GGA-PBEsol run on Cd5Se3Te2 [I-4m2, tetragonal], neutral missing Se atom (v_Se) (site 2 of 2), supercell of 30 atoms finished: mean outward shift of the defect site's first shell of neighbours = -0.266 Å, largest shift of a host atom = 0.853 Å